reaction H₂* → 2 H* on Ru(101̄5) precovered with 2.4 PhEt per nm², 1.69 nm² cell, PhEt: ethylbenzene | RPBE//rev-vdW-DF2 (remark: getting through the layer probably has a higher barrier; no saddle, as the path falls straight to the products; the top lies below the separated reactants or products) | energy of the proposed path's top above the separately adsorbed products: 1.24 eV | energy of the proposed path's top relative to the gas-phase reactant: -0.14 eV
dissociation of adsorbed O₃ into O₂* and O* on Ir(111) bearing 1.9 hexafluoroacetylacetonate per nm², 1.61 nm² cell, hfac: hexafluoroacetylacetonate | r2SCAN+rVV10//rev-vdW-DF2 (remark: the same calculation in rev-vdW-DF2 missed its lab check on clean surfaces' barriers; no saddle, as the path falls straight to the products) | energy of the proposed path's top above the separately adsorbed products: 2.15 eV | energy of the proposed path's top relative to the gas-phase reactant: -2.94 eV